Computed values

Calculations on NaPdNp2Se4 (Cmcm) with r²SCAN yield a nearest-neighbour bond length d(Pd–Se) of 2.54 Å, a nearest-neighbour bond length d(Np–Se) of 2.87 Å and a nearest-neighbour bond length d(Na–Se) of 3.09 Å.
Calculations on orthorhombic CuSr (Pnma) with r²SCAN yield an absolute value of the nuclear quadrupole coupling constant of copper of 18.1 MHz and a highest pure quadrupole resonance frequency of copper of 10.3 MHz.
With r²SCAN, we obtain for ScHfAl (I4mm) a per-atom electron population of the occupied Sc(3d) states of 1.9, a centroid of the occupied Sc 3d PDOS (E_F = 0) of -1.38 eV, a per-atom electron population of the occupied Hf(5d) states of 3.1, a centroid of the occupied Hf 5d PDOS (E_F = 0) of -1.66 eV, a per-atom electron population of the occupied Al(3p) states of 2.4 and a centroid of the occupied Al 3p PDOS (E_F = 0) of -2.75 eV.
With r²SCAN, we obtain for orthorhombic GaPd3Mg (Cmcm) an electric field gradient V_zz at Mg of 0.09 ×10²¹ V/m², an EFG asymmetry parameter η at the Mg site of 0.96, an absolute value of the nuclear quadrupole coupling constant of magnesium of 0.438 MHz, a highest pure quadrupole resonance frequency of magnesium of 0.117 MHz, an electric field gradient V_zz at Ga of 1.14 ×10²¹ V/m² and an EFG asymmetry parameter η at the Ga site of 0.43.
With r2SCAN+rVV10, we obtain for rhombohedral AgPF6 (R-3m) a nearest-neighbour bond length d(P–F) of 1.62 Å and a nearest-neighbour bond length d(Ag–F) of 2.68 Å.
With r²SCAN, we obtain for monoclinic PtPd2Ba8 (C2/m) an elastic tensor component C11 of 19.0 GPa, an elastic tensor component C12 of 18.2 GPa, an elastic tensor component C13 of 9.5 GPa, an elastic tensor component C22 of 24.7 GPa, an elastic tensor component C23 of 10.7 GPa and an elastic tensor component C33 of 29.3 GPa.
With r²SCAN, we obtain for tetragonal Al3SrGe (I4mm) an atomic volume of 21.7 Å3/atom.
With r²SCAN, we obtain for Mn2AgAu8 (C2/m) a mean Mn Bader volume of 11.1 Å3, a mean Ag Bader volume of 15.4 Å3 and a mean Au Bader volume of 18.8 Å3.